Computed values

| formula | symmetry | system | method | formation energy [eV per atom] |
|---|---|---|---|---|
| Hf36C30N | C2/m | ISPIN = 1 | DFT (r2SCAN) | -1.08 |
| In2ZnSiAs4 | I-42m | - | r2SCAN+rVV10 | -0.29 |
| Co-Os-Al compound CoOsAl2 | P4/mmm | - | DFT (r2SCAN) | -0.49 |
| Cs3CoBr5 (cesium cobalt bromide) | I4/mcm | - | r2SCAN+rVV10 | -1.62 |
| Sc2O5Se | P2_1/c | - | DFT (r2SCAN) | -2.75 |
| Bi2GaSe4 | R-3m | - | optB88-vdW | -0.35 |
| Hg8Cd3WTe12 (mercury cadmium tungsten telluride) | P1 | - | r2SCAN+rVV10 | -0.11 |
| scheelite-type yttrium orthovanadate | I4_1/a | - | r2SCAN+rVV10 | -3.33 |
| MgBeTe2 (magnesium beryllium telluride) | I-42d | - | PBE0 | -0.74 |
| Rh18Zn11B8 (rhodium zinc boride) | P4/mbm | - | DFT (r2SCAN) | -0.47 |
| Ta-Co compound Ta5Co | C2/m | - | DFT (r2SCAN) | -0.04 |
| TaReAs (tantalum rhenium arsenide) | Pnma | - | DFT (r2SCAN) | -0.10 |
| FeNiSb4 (iron nickel antimonide) | P2/m | - | DFT (r2SCAN) | -0.06 |
| Pt-In compound Pt3In4 | R-3m | - | DFT (r2SCAN) | -0.56 |
| Zn2GaPN4 | I-4 | - | HSEsol | -0.62 |
| Hg7Cd24RuTe32 | P-42m | - | r2SCAN+rVV10 | -0.39 |